Q: What does r2SCAN ΔSCF on r2SCAN+rVV10 geometries give for a C atom (bonded to 2 H and 2 C; C-C 1.52 Å) of intact adsorbed BuSH on Mo(110) with half a monolayer of O adsorbed at three-fold hollows in a (2×1) pattern (adsorbed at a surface density of 0.89 × 10¹⁴ per cm²) (remark: its lab check passed, but had no case like this; at best metastable, as a reacted form is lower; the hole is probably overscreened in this small cell)?
A: The C 1s core-electron binding energy (CEBE) from E<sub>F</sub> on a scale anchored to one measured line is 284.98 eV.

Q: What does HSE06 ΔSCF on r2SCAN+rVV10 geometries give for a surface C atom (bonded to 3 H, and to C of the adsorbate; 1.2 Å below the adsorbate-free surface's top heavy atom) beside reacted tBuCOOH (turned into C6H13O2 (with CH3 from the slab, on Si)) on a-SiO<sub>2</sub> with CH<sub>3</sub> bonded to surface Si at 4.1 groups/nm² (adsorbed at a surface density of 0.69 × 10¹⁴ per cm²) (remark: its lab check passed, but had no case like this; one small patch, and a learned potential made the glass; other products may be lower)?
A: The C 1s BE (vs. E<sub>vac</sub> of the adsorbate-free surface, one-point calibration to experiment) is 289.40 eV.